Calculated properties

CuLu2PS2 (R3m) / an optimally tuned hybrid (PBE-based) / tuned share of exact exchange at short range 21.3 % / spread of the Wannier function that it's tuned on 3.39 Å²
manganese metavanadate (MnV2O6) (C2/m) / r2SCAN+U / density 2.49 g/cm³ / energy above competing phases 57 meV/atom
Ag5SbSe4 (Cmc2_1) / r2SCAN+rVV10 / formation energy -0.16 eV/atom
tetragonal cesium azide / HSE06 hybrid DFT / theoretical least direct gap 5.51 eV / density 3.21 g/cm³ [measured: density = 3.5 g/cm³ (approximate)]
rubidium metaarsenite (RbAsO2) (Pbcm) / r2SCAN meta-GGA / formation energy -1.64 eV/atom
cesium rubidium chloride (CsRbCl2) (Pmma) / r2SCAN+rVV10 / formation energy -2.30 eV/atom
gold gallium telluride (AuGaTe2) (I-42d), start: HSE06 / G0W0 from HSE06 / least direct gap by G0W0 from HSE06 0.37 eV / excess of the least direct gap over the band gap by G0W0 from HSE06 0.00 eV
Al3BO6 (P1) / r2SCAN meta-GGA / density 3.70 g/cm³ / cohesive energy 6.46 eV/atom